Simulation summary

A 2D sheet of calcium dichloride (CaCl<sub>2</sub>) (+1.2% equibiaxial in-plane strain) was studied in DFT-r2SCAN, where its EA equals 2.07 eV.